First-principles data

Calculations on H at the (21-31) twin boundary in hcp Ru (1.07 solute atoms per nm²) with PBEsol (remark: the same calculation in r2SCAN missed its lab check) yield a min. E_seg, E(most stable segregation site) − E(most stable site in bulk Ru) of -0.42 eV.